Simulation summary

[PBE0@PBE] AuBr [P42/ncm], sheet, 1 layer: ionization energy = 6.2 eV
[WC] rocksalt InSe, (110)-oriented surface, 10.5 Å film (remark: doubtful: it includes the strain energy of another functional's geometry): surface energy = 0.4 J/m2
[HSE06@PBE] Bi2SSeTe [R3m]: theoretical band gap = 1.3 eV
[DFT (PBE)] diamond cubic Sn, (001)-oriented surface, 10.0 Å film, hydrogen-capped: electron affinity = 4.4 eV
[SevenNet-l3i5 (machine-learned potential)] MoReS3Se [P3m1], neutral molybdenum antisite on the rhenium site, 24-atom cell, from the pure elements (remark: doubtful: it includes the strain energy of another functional's geometry): formation energy = -2.3 eV
[DFT (PBEsol)] ordered Mg0.5Zn0.5WO4 [P2]: lattice constant a = 4.683 Å, lattice constant b = 5.698 Å, lattice constant c = 4.930 Å
[vdW-DF2] Sc5GaN6 [C2/m]: mean electron effective mass = 0.27 m_e
[DFT (PBE)] delta3-MoN, neutral molybdenum vacancy (site 2 of 2), 32-atom cell, N-rich (remark: doubtful): formation energy = 0.1 eV
[DFT (PBEsol)] orthorhombic MnP [Pnma], (001)-oriented surface, 5.9 Å film: work function = 5.1 eV
[r2SCAN meta-GGA] Li5Al4 [C2/m], Pb substituting for Al (next to 3 Al and 11 Li), 1 in 32: lattice constant a = 7.741 Å, lattice constant b = 4.465 Å, lattice constant c = 8.413 Å, mean distance from the doped site to its 14 nearest neighbours = 3.010 Å, change in volume per atom = 0.905 %
[DFT (PBE)] ordered Ca0.25Sr0.75 [Pm-3m], (111)-oriented surface, 13.6 Å film: theoretical band gap = 0.0 eV
[PET-OMat-S (machine-learned potential)] VNbC2 [P-6m2] (remark: without LO-TO splitting): highest zone-center phonon frequency = 672 cm-1